HSE06+rVV10 on r2SCAN+rVV10 geometries predicts that one Ta atom on free-standing monolayer 1T-PtSe2 with one Se vacancy in the upper face (remark: not checked against measurements; may not be converged; assumes that the spin changes freely; a lower state that displaces an atom of the sheet isn't counted; a site away from the opening is lower) has an E<sub>b</sub> for penetration through the sheet, from the most stable site of 3.84 eV.